* amorphous indium zinc oxide with an atomic In:Zn ratio of 1:1, In atom (bonded to 5 O; to 4 O without the defect; 2.66 Å from the defect) at interstitial H (charge +1; as a hydroxyl; nearest metals Zn at 2.2 Å, In at 2.6 Å, In at 2.7 Å, In at 2.7 Å and In at 2.9 Å): LAK on r2SCAN geometries (remark: such values missed their lab check, which had only other elements; a learned potential made the glass) ¹¹⁵In C_Q -340 MHz
* amorphous indium zinc oxide with an atomic In:Zn ratio of 2:1, O atom (bonded to 1 In and 2 Zn; 3.65 Å from the defect) at an O vacancy (charge 0; the missing O was bonded to 3 In and 1 Zn; nearest metals Zn at 1.8 Å, In at 1.8 Å, In at 2.5 Å, In at 2.7 Å and Zn at 3.8 Å): r²SCAN (remark: not checked against measurements; a learned potential made the glass; with the core hole its sign may differ) initial-state O 1s core-level binding energy shift relative to the O average in the defect-free film -0.19 eV, change in the atom's initial-state O 1s binding energy on introducing the defect -0.24 eV
* baddeleyite-type HfO2, F(O)-Y(Hf) complex, charge -1, spin 1/2, on the O site with 3 Hf at a mean 2.08 Å, about C1 symmetry, nucleus: Hf with 7 O at 2.04 to 2.26 Å, 5.65 Å from the atom with the most spin: HSE06 N↑ − N↓ in the atom's Voronoi cell 0.010 electrons, s-orbital spin population in the atom's PAW sphere 0.001 electrons, integrated d spin density inside the atomic PAW sphere 0.009 electrons
* bixbyite In2O3, N(O)-Zn(In) complex, charge +1, spin 1/2, on the In site with 6 O at a mean 2.19 Å, about C1 symmetry, nucleus: N with 1 O at 1.37 Å and 2 In at 2.27 to 2.29 Å, part of the defect and with the most spin: r2SCAN on HSE06 geometries ¹⁴N NQCC -5.69 MHz, N↑ − N↓ in the atom's Voronoi cell 0.657 electrons
* hydroxylated MgO (111) at a bridging-OH coverage of 13.1 per square nanometre, etch step *Mg + *OH + HF(g) + NH3(g) → *Mg-F + H2O(g) + NH3(g) (HF turning OH into H2O, with NH3 as the proton's relay), cell area 0.91 nm²: r2SCAN+rVV10 (remark: not checked against measurements) co-adsorption energy of the two reactant molecules (negative if bound) -1.25 eV, ΔE_rxn (separated reactants → separated products, best site found) -0.94 eV
* tetragonal Ti2CN (I41/amd), point defect In(C), ordered alloy: optB86b-vdW on r2SCAN geometries (remark: not checked against measurements) defect formation energy of dissolved In, carbon chemical potential from diamond, In from its bulk 8.24 eV
* pristine W(110), O atom (bonded to C and Si) of intact adsorbed Si(OEt)4, θ = 0.88 nm⁻²: r2SCAN on r2SCAN+rVV10 geometries (remark: partly dissociated, with a bond stretched by over 18%; at best metastable, as a reacted form is lower) Bader atomic charge q(O) in the electronic ground state -1.38 e
* MgCl2(10-14), ligand transfer Cl* + Hdmae → dmae* + HCl (dmae = 2-dimethylaminoethoxide), which hands dmae to a top Mg atom (originally bonded to 5 Cl), 1.56 nm² supercell: r2SCAN+rVV10 (remark: not checked against measurements) adsorption energy of the reactant in the initial state, negative when bound -1.52 eV, energy of the adsorbed products relative to the separated reactants, before desorption -0.71 eV, reaction energy ΔE = E(separated products) − E(separated reactants), lowest-energy surface structure found -0.70 eV
* Si3N4 on the polar faces of GaN, Ga atom (bonded to 3 N at 1.94 to 1.97 Å; 1.9 Å from the defect's centre; 4.0 Å into the GaN from the interface at the N face (000-1) of GaN) at an N vacancy (charge +1; 3.3 Å into the GaN from the interface at the N face (000-1) of GaN) in a stack: PBEsol ΔSCF on HSE06 geometries (remark: atoms' shifts narrowly missed their lab check; one small model of the interface) Ga 2p CLS vs. the same atom with the defect absent 0.31 eV, initial-state contribution to the Ga 2p core-level shift relative to the same atom without the defect 0.72 eV, final-state contribution to the Ga 2p core-level shift relative to the same atom without the defect -0.41 eV
* α-quartz SiO2 (P3221), As(Si)-Hf(Si) complex, charge 0, spin 1/2, about C1 symmetry, nucleus: As with 4 O at 1.72 to 1.86 Å, part of the defect and with the most spin: PBEsol on HSE06 geometries (remark: this charge is never the stable one; the isotropic part lacks core polarization; in a test radical the isotropic part was over 25% off the all-electron value) isotropic hyperfine coupling to arsenic-75 3769 MHz, axial hyperfine interaction parameter b for ⁷⁵As (where A∥ = a + 2b) 84.9 MHz
* Ru(0001), with a quarter layer of O in hcp hollows (2×2), surface Ru atom (bonded to 9 Ru, and to C of the adsorbate; 1.2 Å below the adsorbate-free surface's top heavy atom) beside intact adsorbed CF3, coverage 0.99 per nm²: r2SCAN+rVV10 smallest bond length d(Ru–Ru) 2.59 Å, maximum bond distance r_max(Ru–Ru) 2.71 Å, bond length between surface Ru and adsorbate C 2.12 Å
* a shorted capacitor of tetragonal (P4mm) KNbO3 (001) between Co-ended CoAl(001) electrodes, 16 cation planes thick, ending in NbO2 below and KO above, CsCl-type CoAl strained to fit the film, abrupt single-domain model, polarized toward the top interface, reached by spontaneous reversal from the opposite polarity, planes counted from the interface that the polarization points away from: r2SCAN+rVV10 (remark: not checked against measurements) average cation charge from Bader analysis in cation layer 13 2.86 e, average cation charge from Bader analysis in cation layer 14 0.83 e, average cation charge from Bader analysis in cation layer 15 2.80 e, average cation charge from Bader analysis in cation layer 16 0.77 e
* hydrogen interstitial in a-InGaZnO4, sample #4, 168 atoms: HISS + transition-state theory with r2SCAN prefactors (remark: a learned potential made the glass; the activation energy is too high, to judge by measurements) log₁₀(D / cm² s⁻¹) in charge state +1 at 100 °C -21.9
* MoSi2 (I4/mmm), cleavage through a sheet of Sn on Si sites in the (001) plane, C11b structure, 2.44 Sn per nm² or 1 per 4 primitive cells of the plane, neutral cell, cut between atomic planes 1.33 Å apart, with Si outermost on both sides: r2SCAN+rVV10 on r2SCAN geometries (remark: not checked against measurements) change in relaxed cleavage energy per tin atom (energy of segregation from the crystal to the cleaved surface, negative means embrittlement) -2.55 eV, relative change in relaxed work of separation with respect to the pure crystal -18.2 %, relaxed work of separation W_sep (both surfaces combined) 4.48 J/m2
* amorphous indium gallium oxide with an atomic In:Ga ratio of 1:2, In atom (bonded to 6 O; 3.39 Å from the defect) at an O vacancy holding one H (charge +1; as H on metal; the missing O was bonded to 1 In and 2 Ga; nearest metals Ga at 1.7 Å, In at 2.0 Å, Ga at 2.6 Å, Ga at 3.3 Å and In at 3.4 Å): LAK on r2SCAN geometries (remark: such values missed their lab check, which had only other elements; a learned potential made the glass) ¹¹⁵In C_Q 229 MHz
* β-Si3N4(0001) with 6.0 NH2/nm² and 6.0 NH/nm², band of the antisymmetric Mo-F stretch of F bonded to Mo (mixed with the torsion of NH2 bonded to Si; one mode per cell) at the reacting site after the step N-MoF5* + NH3 → N-MoF4(NH2)* + HF (earlier: MoF6 binds at N-H and loses F as HF; one surface proton had also moved), 1.5 nm² surface cell: rev-vdW-DF2 (remark: the product may have lower forms) average length of the stretching bonds 1.984 Å